| Formula | Space group | Theory | Result |
|---|---|---|---|
| NiPdH₂ | I4₁/amd | r2SCAN | maximum phonon frequency ω_max at the Gamma point (no NAC) 794 1/cm; frequency of the lowest-lying optical mode -338 1/cm |
| Ba3(CN2)Cl4 | R-3m | r2SCAN+rVV10 | maximum phonon frequency ω_max at the Gamma point (no NAC) 2030 1/cm |
| Li₂NiRu₃Si₂ | P4̄m2 | r2SCAN | maximum phonon frequency ω_max at the Gamma point (no NAC) 541 1/cm; frequency of the lowest-lying optical mode 122 1/cm; root-mean-square vibrational frequency 322 1/cm |
| fluorite-type mercuric fluoride | - | r2SCAN | maximum phonon frequency ω_max at the Gamma point (no NAC) 242 1/cm; strongest IR peak wavenumber 190 1/cm; fraction of the total IR intensity in the strongest line 100 %; maximum IR mode intensity 675 km/mol per formula unit; volume-normalized sum of all IR mode intensities 15.78 km/mol per Å³ |
| KBiOF₂ | P4/nmm | r2SCAN | maximum phonon frequency ω_max at the Gamma point (no NAC) 576 1/cm; phonon frequency ω of the strongest Raman-active mode with 120 < ω < 400 cm⁻¹ 148 1/cm; Raman scattering efficiency of the strongest peak in the 120–400 cm⁻¹ range 63.5 10⁻⁹ per cm and steradian; total Raman scattering efficiency in the 120–400 cm⁻¹ range (excluding LO modes) 185.6 10⁻⁹ per cm and steradian; Raman area ratio A_peak/A_total (strongest peak within 120–400 cm⁻¹ over full spectrum) 32 % |
| NaCo(CO₃)₂ | R3̄c | r2SCAN | maximum phonon frequency ω_max at the Gamma point (no NAC) 1437 1/cm; strongest IR peak wavenumber 1377 1/cm; fraction of the total IR intensity in the strongest line 86 %; maximum IR mode intensity 8115 km/mol per formula unit; volume-normalized sum of all IR mode intensities 97.46 km/mol per Å³ |
| LiTl₂ScCl₆ | R3̄ | r2SCAN+rVV10 | maximum phonon frequency ω_max at the Gamma point (no NAC) 315 1/cm |
| KIn(CO₃)₂ | R3̄ | r2SCAN | maximum phonon frequency ω_max at the Gamma point (no NAC) 1413 1/cm; phonon frequency ω of the strongest Raman-active mode with 120 < ω < 400 cm⁻¹ 343 1/cm; Raman scattering efficiency of the strongest peak in the 120–400 cm⁻¹ range 102.9 10⁻⁹ per cm and steradian; total Raman scattering efficiency in the 120–400 cm⁻¹ range (excluding LO modes) 154.1 10⁻⁹ per cm and steradian; Raman area ratio A_peak/A_total (strongest peak within 120–400 cm⁻¹ over full spectrum) 55 % |
| LaPt₅ | P6/mmm | r2SCAN | maximum phonon frequency ω_max at the Gamma point (no NAC) 218 1/cm; frequency of the lowest-lying optical mode 45 1/cm; La vibrational wavenumber (in phase with its own images) 82 1/cm |
| KCoC₄O₄ | R3 | r2SCAN+rVV10 | maximum phonon frequency ω_max at the Gamma point (no NAC) 2049 1/cm |
| NaBaIrH₆ | F4̄3m | r2SCAN | maximum phonon frequency ω_max at the Gamma point (no NAC) 2039 1/cm; strongest IR peak wavenumber 1669 1/cm; fraction of the total IR intensity in the strongest line 90 %; maximum IR mode intensity 5511 km/mol per formula unit; volume-normalized sum of all IR mode intensities 52.01 km/mol per Å³ |
| Ta4NiH5 | I-4m2 | r2SCAN | maximum phonon frequency ω_max at the Gamma point (no NAC) 1457 1/cm; frequency of the lowest-lying optical mode 61 1/cm; H vibrational wavenumber (in phase with its own images) 1278 1/cm |